Calculated properties

r²SCAN+rVV10 predicts that rhombohedral Ga₂O₃(10-11)/Bi₂TeO₆(110) has a work of separation of 1.67 J/m², a shortest distance across of 1.89 Å and an interface dipole of 0.483 eV.